DFT results

With r2SCAN ΔSCF on r2SCAN+rVV10 geometries, we obtain for a surface Ni atom (bonded to 9 Ni, and to Cl of the adsorbate; level with the adsorbate-free surface's top heavy atom; one of 3 alike) beside the adsorbed product of the step MoO2Cl2 → MoO2Cl* + Cl* on bare Ni(111) (coverage 1.20 per nm²) (remark: its lab check passed, but had no case like this; its calibration, in a metal, may not carry over; the product may have lower forms; about the mean of a spin-split line) a Ni 2p3/2 binding energy (referenced to the Fermi level, calibrated to one measured line) of 851.91 eV.
With r2SCAN ΔSCF on r2SCAN+rVV10 geometries, we obtain for a surface Ni atom (bonded to 4 Si, and to 2 C of the adsorbate; 0.1 Å above the adsorbate-free surface's top heavy atom) beside intact adsorbed Ru(EtCp)2 on pristine NiSi(010) in the Pnma setting with b as the smallest lattice parameter (coverage 0.44 per nm²) (remark: its lab check passed, but had no case like this; the thin slab distorts; the surface is metastable, as it has a lower form; partly dissociated, with a bond stretched by over 18%; its calibration, in a metal, may not carry over) a Ni 2p3/2 binding energy (referenced to the Fermi level, calibrated to one measured line) of 852.98 eV.